First-principles data

According to transition-state theory on rev-vdW-DF2//r2SCAN+rVV10, the reaction AsH3(g) + H* → AsH2* + H2(g) (exchange with a surface group; the two bonds swap partners) at a surface Ge atom next to Si on H-covered Si(001)-2×1 (2.36 nm² cell) (remark: not checked against measurements) has a log10 of the reaction rate per free site in s⁻¹ from the gas at 1 Torr and 400 °C of -8.2, a log10 of the reaction rate per free site in s⁻¹ from the gas at 1 Torr and 600 °C of -5.5, a log10 of the reaction rate per free site in s⁻¹ from the gas at 1 Torr and 800 °C of -3.8 and a log10 of the reaction rate per free site in s⁻¹ from the gas at 1 Torr and 1000 °C of -2.6. At the transition-state theory on r2SCAN+rVV10 level, the etch step (*Ge)2(*GeCl)GeCl + Br2(g) → (*Ge)2GeBrCl + *GeBrCl (Br2 breaking the Ge-Ge dimer bond) on Ge(100)-(2×1), with one Cl on each dimer atom (1.28 nm² cell) (remark: this method missed its lab check on barriers; a lower path may exist) shows a log10 of the reaction rate per free site in s⁻¹ from the gas phase at 1 Torr and 25 °C of -2.0, a log10 of the reaction rate per free site in s⁻¹ from the gas phase at 1 Torr and 250 °C of -0.3, a log10 of the reaction rate per free site in s⁻¹ from the gas phase at 1 Torr and 600 °C of 0.7, a log10 of the rate constant in s⁻¹ for passage from the adsorbed state through the TS at 25 °C of 5.3 and a log10 of the rate constant in s⁻¹ for passage from the adsorbed state through the TS at 250 °C of 8.1. At the transition-state theory on r2SCAN+rVV10 level, the reaction Si-H* + AlMe3 → Si-AlMe2* + CH4 (ligand exchange on a hydrogen-ended surface) on Si(100) (2×1) surface with two H per dimer, one on each dimer atom (1.18 nm² cell) (remark: not checked against measurements) shows a log10 of the reaction rate per free site in s⁻¹ from the gas at 1 Torr and 100 °C of -6.4, a log10 of the reaction rate per free site in s⁻¹ from the gas at 1 Torr and 200 °C of -5.0, a log10 of the reaction rate per free site in s⁻¹ from the gas at 1 Torr and 300 °C of -4.1, a log10 of the reaction rate per free site in s⁻¹ from the gas at 1 Torr and 400 °C of -3.4, a common logarithm of the rate constant in s⁻¹ for the adsorbed reactant to cross the barrier at 100 °C of 0.2 and a common logarithm of the rate constant in s⁻¹ for the adsorbed reactant to cross the barrier at 200 °C of 2.8. According to transition-state theory on HSE06-D3(BJ)//r2SCAN+rVV10, the etch step (*O)3SiF + CF3(g) → (*O)2SiF• + *OCF3 (CF3• breaking the Si-O back bond, from the O side) on α-cristobalite SiO2(101) with 4.9 F per nm² (1.63 nm² cell) (remark: this method missed its lab check on barriers; semilocal DFT tends to lower or remove radicals' barriers) has a log10 of the reaction rate per free site (s⁻¹) from the gas at 1 Torr and 25 °C of -56.4, a log10 of the reaction rate per free site (s⁻¹) from the gas at 1 Torr and 250 °C of -31.7, a log10 of the reaction rate per free site (s⁻¹) from the gas at 1 Torr and 600 °C of -18.3 and a lg(k/s⁻¹) at 25 °C, reactant already adsorbed of -48.1. At the transition-state theory on RPBE//r2SCAN+rVV10 level, the etch step (*N)2(*NH)GeF + HCl(g) → (*N)2GeClF···*NH2 (HCl adding across the Ge-N back bond (to *NH); Ge in place of the reacting Si atom) on β-Si3N4(0001) surface with 6.0 NH2 groups and 6.0 NH groups per nm² (1.50 nm² cell) (remark: r2SCAN+rVV10 missed its lab check on barriers; a higher saddle may lie on the way) shows a log10 of the reaction rate per free site in s⁻¹ from the gas phase at 1 Torr and 250 °C of -4.9 and a log10 of the reaction rate per free site in s⁻¹ from the gas phase at 1 Torr and 600 °C of -1.9. At the transition-state theory on HSE06-D3(BJ)//r2SCAN+rVV10 level, the reaction GeH4(g) → GeH3* + H* (dissociative adsorption; GeH3 goes to the P atom and H to the Ge atom) at the two atoms of one dimer (bare Ge and bare P) on clean (001) surface of germanium with 2×1 periodicity (2.56 nm² cell) (remark: r2SCAN+rVV10 missed its lab check on barriers; its electronic state is in doubt) shows a log10 of the reaction rate per free site in s⁻¹ from the gas at 1 Torr and 300 °C of 1.5, a log10 of the reaction rate per free site in s⁻¹ from the gas at 1 Torr and 400 °C of 1.7 and a log10 of the reaction rate per free site in s⁻¹ from the gas at 1 Torr and 500 °C of 1.8. At the transition-state theory on rev-vdW-DF2//r2SCAN+rVV10 level, the etch step NF3(g) → 2 F (each on 1 Hf) + NF (on 1 O) (NF3 breaking its N-F bond) on bare a-HfO2 slab (1.19 nm² cell) (remark: not checked against measurements; one patch of a glass that a learned potential made) shows a log10 of the reaction rate per free site (s⁻¹) from the gas at 1 Torr and 600 °C of 3.9. According to transition-state theory on r2SCAN+rVV10, the reaction AsH3(g) → AsH2* + H* (dissociative adsorption; AsH2 goes to the Ga atom and H to the As atom) at two bonded surface atoms (bare Ga and bare As) on Al0.5Ga0.5As(110) clean surface (1.36 nm² cell) (remark: this method missed its lab check on barriers; one random arrangement of the alloy) has a log10 of the reaction rate per free site in s⁻¹ from the gas at 1 Torr and 400 °C of -1.6, a log10 of the reaction rate per free site in s⁻¹ from the gas at 1 Torr and 550 °C of -0.8, a log10 of the reaction rate per free site in s⁻¹ from the gas at 1 Torr and 700 °C of -0.2, a common logarithm of the rate constant in s⁻¹ for the adsorbed reactant to cross the barrier at 400 °C of 4.1, a common logarithm of the rate constant in s⁻¹ for the adsorbed reactant to cross the barrier at 550 °C of 5.6 and a common logarithm of the rate constant in s⁻¹ for the adsorbed reactant to cross the barrier at 700 °C of 6.7. At the transition-state theory on rev-vdW-DF2//r2SCAN+rVV10 level, the reaction GaCl3(g) + H* → GaCl2* + HCl(g) (exchange with a surface group; the molecule's Cl atom bonds to the surface group's H atom, and the rest of the molecule stays on the surface) at a surface Al atom on H-covered AlN(0001) surface (H on three top atoms in four, 1.00 nm² cell) (remark: not checked against measurements) shows a log10 of the reaction rate per free site in s⁻¹ from the gas at 1 Torr and 1100 °C of 3.1, a log10 of the reaction rate per free site in s⁻¹ from the gas at 1 Torr and 1350 °C of 3.0, a log10 of the reaction rate per free site in s⁻¹ from the gas at 1 Torr and 1600 °C of 3.0, a common logarithm of the rate constant in s⁻¹ for the adsorbed reactant to cross the barrier at 1100 °C of 8.0, a common logarithm of the rate constant in s⁻¹ for the adsorbed reactant to cross the barrier at 1350 °C of 8.8 and a common logarithm of the rate constant in s⁻¹ for the adsorbed reactant to cross the barrier at 1600 °C of 9.4. At the transition-state theory on rev-vdW-DF2//r2SCAN+rVV10 level, the etch step SOCl2(g) → Cl (on 1 Ti) + SOCl (on 1 O and 1 Ti) (SOCl2 breaking its S-Cl bond) on clean anatase TiO2(101) surface (1.16 nm² cell) (remark: not checked against measurements) shows a log10 of the reaction rate per free site in s⁻¹ from the gas phase at 1 Torr and 25 °C of 4.3, a log10 of the reaction rate per free site in s⁻¹ from the gas phase at 1 Torr and 250 °C of 2.5, a log10 of the reaction rate per free site in s⁻¹ from the gas phase at 1 Torr and 600 °C of 1.7, a log10 of the rate constant in s⁻¹ for passage from the adsorbed state through the TS at 25 °C of 5.5, a log10 of the rate constant in s⁻¹ for passage from the adsorbed state through the TS at 250 °C of 8.3 and a log10 of the rate constant in s⁻¹ for passage from the adsorbed state through the TS at 600 °C of 9.8. At the transition-state theory on RPBE//r2SCAN+rVV10 level, the ligand transfer F* + CCl4 → Cl* + CFCl3, which hands Cl to a top Al atom (originally bonded to 3 O and 3 F) on (0001) surface of fluorinated α-Al2O3, 15.3 F atoms/nm² (1.37 nm² cell) (remark: r2SCAN+rVV10 missed its lab check on barriers; a lower path may exist; a surface atom is also pulled from its site; the products lie above the transition state) shows a log10 of the reaction rate per free site (s⁻¹) from the gas at 1 Torr and 150 °C of -27.0, a log10 of the reaction rate per free site (s⁻¹) from the gas at 1 Torr and 250 °C of -21.2 and a log10 of the reaction rate per free site (s⁻¹) from the gas at 1 Torr and 350 °C of -17.3.